Task: estimate the DFT-r2SCAN result for the (11-20) surface of GaAlSbAs (R3m) (4.2 Å film).
Answer: surface energy 0.53 J/m^2

Task: estimate the DFT-PBEsol result for Cd2SeTe(11-20) surface (R3m, rhombohedral) (9.1-Å-thick slab) (remark: doubtful: it includes the strain energy of another functional's geometry).
Answer: surface energy 0.26 J/m^2

Q: What does EAM (force field) give for the (110) surface of Cu (Fm-3m) (6.3 Å film)?
A: The surface energy is 1.41 J/m^2.
Experiment gives Cu (fcc, Fm-3m) a mean surface energy of 1.7 J/m².

Q: What does MACE-MPA-0 (machine-learned potential) give for MgGaInO4(11-20) surface (R3m, rhombohedral) (8.4-Å-thick slab)?
A: The surface energy is 1.08 J/m^2.

Q: What does Buckingham (force field) give for titanium dioxide(001) surface (Pnma, orthorhombic) (18.0-Å-thick slab)?
A: The surface energy is 0.74 J/m^2.
Measurements on TiO2 (rutile, P42/mnm) find a mean surface energy of 2.2 J/m² (calorimetry).

Task: estimate the PBEsol+D3(BJ) result for ZnCdO2(11-20) surface (P3m1, trigonal) (6.9-Å-thick slab) (remark: doubtful: it includes the strain energy of another functional's geometry).
Answer: surface energy 0.98 J/m^2

Task: estimate the PET-MAD-S 1.6 (machine-learned potential) result for SnSiO4(010) surface (P21/c, monoclinic) (4.6-Å-thick slab).
Answer: surface energy 1.16 J/m^2

Task: estimate the DFT (LDA) result for Ni2GeSi(010) surface (Pmn21, orthorhombic) (10.7-Å-thick slab) (remark: doubtful: it includes the strain energy of another functional's geometry).
Answer: surface energy 2.17 J/m^2

Task: estimate the revPBE result for the (001) surface of Mn2AlSb (P21) (4.9 Å film) (remark: doubtful: it includes the strain energy of another functional's geometry).
Answer: surface energy 0.76 J/m^2

Q: What does PET-OMAD-S (machine-learned potential) give for Sn2Cu2La(100) surface (P4/nmm, tetragonal) (9.0-Å-thick slab)?
A: The surface energy is 0.84 J/m^2.

Q: What does DFT-PBEsol give for silver(001) surface (Fm-3m, cubic) (10.1-Å-thick slab)?
A: The surface energy is 1.07 J/m^2.
Experimentally, Ag (Fm-3m) has a mean surface energy of 1.14 J/m² (crystal-vapour).

Q: What does DFT (LDA) give for Pb2SeTe(11-20) surface (R-3m, rhombohedral) (8.8-Å-thick slab)?
A: The surface energy is 0.43 J/m^2.